Simulation summary

With DFT-r2SCAN, we obtain for Mg2Cd4SSe5 (No. 1) an average bond length from Mg to its 4 closest atoms of 2.552 Å. Calculations on MgZn5Ge3O12 (P1) with DFT-r2SCAN yield an average bond length from Mg to its 4 closest atoms of 1.947 Å. Calculations on Mg2HfO4 (No. 12) with DFT-HSE06 yield an average bond length from Mg to its 4 closest atoms of 1.983 Å. With DFT-r2SCAN, we obtain for Mg2ZnCd3SeSTe4 (Cm) an average bond length from Mg to its 4 closest atoms of 2.662 Å and an average bond length from Zn to its 4 closest atoms of 2.598 Å. With DFT-r2SCAN, we obtain for Cd4MgZn3O8 (No. 1) an average bond length from Mg to its 4 closest atoms of 1.971 Å. Calculations on Cd2MgS3 (No. 9) with DFT-HSE06 yield an average bond length from Mg to its 4 closest atoms of 2.451 Å. With DFT-PBEsol, we obtain for Mg2Zn3SSe4 (P1) an average bond length from Mg to its 4 closest atoms of 2.544 Å. With DFT-PBEsol, we obtain for Mg2Hg2STe3 (Pm) an average bond length from Mg to its 4 closest atoms of 2.705 Å and an average bond length from Hg to its 4 closest atoms of 2.763 Å. Calculations on MgZn2Cd2HgTe6 (No. 8) with DFT-HSE06 yield an average bond length from Mg to its 4 closest atoms of 2.787 Å and an average bond length from Zn to its 4 closest atoms of 2.699 Å. Calculations on Mg3BeC4N8 (No. 23) with DFT-PBEsol yield an average bond length from Mg to its 4 closest atoms of 2.065 Å. Calculations on MgZn2Cd3SeSTe4 (No. 8) with DFT-r2SCAN yield an average bond length from Mg to its 4 closest atoms of 2.673 Å and an average bond length from Zn to its 4 closest atoms of 2.571 Å.